| compound | symmetry | case | method | remark | result |
|---|---|---|---|---|---|
| NbAg2 intermetallic | P6_422 | at 4.5 GPa | optB88-vdW | - | density of electronic states g(E) within roughly 0.2 eV on either side of the Fermi level 0.766 states/eV per atom |
| CoRhS2Br2 | - | nanosheet, lattice parameters set to CoCrS2Br2 values | LDA | - | density of electronic states g(E) within roughly 0.2 eV on either side of the Fermi level 0.248 states/eV per atom |
| NiCu3 intermetallic | Cmmm | at 3 GPa | PBEsol | - | density of electronic states g(E) within roughly 0.2 eV on either side of the Fermi level 0.502 states/eV per atom; mean Fermi velocity ⟨vF⟩ 5.528 10⁵ m/s |
| Cs2TlMnF6 (cesium thallium manganese fluoride) | Fm-3m | - | PBE | - | density of electronic states g(E) within roughly 0.2 eV on either side of the Fermi level 0.381 states/eV per atom; spin polarization near the Fermi level 100 %; highest spin magnetic moment among all atomic sites 3.705 μB |
| PdPt3Ge4 (palladium platinum germanide) | Pm | (010)-plane biaxial strain: +1.5% | PBE | - | density of electronic states g(E) within roughly 0.2 eV on either side of the Fermi level 0.272 states/eV per atom; total energy per atom referenced to zero strain 3.706 meV atom⁻¹; mean in-plane stress σ∥ (positive = tensile) 2.349 GPa |
| LuY intermetallic | R-3m | - | PBE | - | density of electronic states g(E) within roughly 0.2 eV on either side of the Fermi level 1.584 states/eV per atom; mean Fermi velocity ⟨vF⟩ 3.046 10⁵ m/s; energy difference ΔE with respect to the P-6m2 phase 33.95 meV atom⁻¹ |
| ZnSiN2 (zinc silicon nitride) | P-6m2 | - | r2SCAN | - | density of electronic states g(E) within roughly 0.2 eV on either side of the Fermi level 0.377 states/eV per atom |
| hexagonal diamond tin | - | - | rev-vdW-DF2 | doubtful | density of electronic states g(E) within roughly 0.2 eV on either side of the Fermi level 0.062 states/eV per atom |